First-principles data

transition-state theory on r²SCAN+rVV10 (no better than guessing on published processes) predicts that the initial uptake of MoCl5 after the inhibitor aniline (100 Pa; a full layer wherever it stays) on bare Mo(110) versus α-cristobalite SiO2(101) with 4.9 NH2 per nm² (precursor at 10 Pa) (remark: this method missed its lab check on sticking probabilities; first steps on ideal surfaces, not a film's selectivity; the slab has a lower form; this approach missed its lab check on selectivity) has a log10 of the uptake rate on Mo(110) over that on aminated cristobalite (250 °C) of 0.0.